1. plutonium antimonide (PuSb) (Fm-3m), (001) slab, 6.2 Å slab: PBEsol+SOC surface energy 0.8 J/m²
2. Nb<sub>3</sub>WMo<sub>2</sub> (Cm), (010) slab, 8.0 Å slab: PET-OMat-S (machine-learned potential) surface energy 2.9 J/m²
3. LaRhNiAl<sub>2</sub> (P4/nmm), (100) slab, 6.4 Å slab: DFT (PBEsol) surface energy 1.6 J/m²
4. UIrSi<sub>3</sub> (I4mm), (100) slab, 4.1 Å slab: MACE-MPA-0 (machine-learned potential) surface energy 1.4 J/m²
5. Ag<sub>2</sub>GeTe<sub>3</sub> (Cc), (010) slab, 6.7 Å slab: mBEEF (remark: doubtful: it includes the strain energy of another functional's geometry) surface energy 0.3 J/m²
6. LaAgO (P4/nmm), (100) slab, 12.0 Å slab: DFT (PBEsol) surface energy 0.7 J/m²
7. BaSr<sub>3</sub>Zn<sub>2</sub> (C2/m), (110) slab, 12.8 Å slab: r2SCAN meta-GGA surface energy 0.5 J/m²
8. In<sub>3</sub>Sn (Pm-3m), (111) slab, 5.4 Å slab: LDA (VWN) (remark: doubtful: it includes the strain energy of another functional's geometry) surface energy 0.5 J/m²